RhPtSi (F-43m) was studied in DFT (PBEsol), where its bulk modulus K equals 236 GPa.
Within DFT (PBEsol), monoclinic Hg2S3SeZn2 (No. 5) is found to have a bulk modulus K of 66 GPa.
tetragonal Al2As2BP (No. 119) was studied in PET-MAD-S 1.6 (machine-learned potential), where its bulk modulus K equals 85 GPa.
Within DFT (r2SCAN), monoclinic ClF2K (No. 12) is found to have a bulk modulus K of 15 GPa.
Within DFT (PBEsol), rutile O2W (No. 136) is found to have a bulk modulus K of 313 GPa.
Within DFT (PBEsol), rhombohedral GeIn2S (No. 166) is found to have a bulk modulus K of 63 GPa.
rhombohedral AuCuF6 (gold copper fluoride) (No. 148) was studied in DFT (PBEsol) (remark: doubtful: two programs disagree under PBEsol), where its bulk modulus K equals 26 GPa.
trigonal CoCs2FS2 (No. 164) was studied in PET-OMAD-S (machine-learned potential), where its bulk modulus K equals 56 GPa.
hexagonal KBeP (potassium beryllium phosphide) (No. 187) was studied in PET-MAD-S 1.6+D3(BJ) (machine-learned potential), where its bulk modulus K equals 50 GPa.
trigonal As2Ga3InN2 (No. 156) was studied in DFT (PBEsol), where its bulk modulus K equals 87 GPa.
tetragonal CdSe4SiTl2 (No. 121) was studied in PET-OMat-S (machine-learned potential), where its bulk modulus K equals 24 GPa.
Within PET-OMat-S (machine-learned potential), rhombohedral ordered In0.2Ga0.8As (No. 160) is found to have a bulk modulus K of 56 GPa.